Computed values

r2SCAN + T-matrix and Boltzmann transport run on β-Si₃N₄, vanadium replacing Si, charge +1, no free-carrier scattering, averaged over directions (remark: this method missed its lab check on dopants that give free carriers; the defect's scattering is probably a little low; this method makes the pure crystal's conductivity far too high; a defect's relative effect may be much too large) finished: threshold defect concentration (lowering the lattice thermal conductivity at 300 K by 10%) = 1.1e+19 cm⁻³, threshold defect concentration (lowering the lattice thermal conductivity at 300 K by 50%) = 1.7e+20 cm⁻³
r2SCAN ΔSCF on r2SCAN+rVV10 geometries run on a-HfO₂ with OH coverage of 6.7 nm⁻², F atom (bonded to S; F-S 1.57 Å; one of 2 alike) of intact adsorbed SF4, coverage 0.84 per nm² (remark: not checked against measurements; one small patch, and a learned potential made the glass; less sure, as electrons probably drifted into a level that the hole pulls down) finished: core-level F 1s binding-energy shift (relative to F bonded to S in gaseous SF4, F-S 1.56 Å) = -2.11 eV, final-state (screening) part of the F 1s shift (relative to F bonded to S in gaseous SF4, F-S 1.56 Å) = -1.93 eV
HSE06 run on HfSiO4 [I41/amd], interstitial Mn (remark: a lower state may be missing; less sure for a partly filled d or f shell; the host's gap may be too narrow; this method missed its lab check) finished: transition level above valence band (+4/+3) = 0.64 eV, transition level below conduction band (+4/+3) = 6.61 eV, transition level above valence band (+3/+2) = 1.85 eV, transition level below conduction band (+3/+2) = 5.39 eV, transition level above valence band (+2/+1) = 4.37 eV, transition level below conduction band (+2/+1) = 2.88 eV
r2SCAN run on Ga on Si's site near the interface of Si3N4 on the polar faces of Al0.25Ga0.75N, 1.9 Å into the amorphous Si3N4 from interface 1, the metal face, (0001), of Al0.25Ga0.75N against Si3N4, at a site bonded to 4 N (remark: one site in one model; a metastable level in HSE06; includes a wider rearrangement of the stack; involves a charge at which the stack's own anions bond to each other; the defect moves or rebonds away from this site; the same calculation in HSE06 missed its lab check) finished: transition level above valence band of Al0.25Ga0.75N (+1/0) = 1.24 eV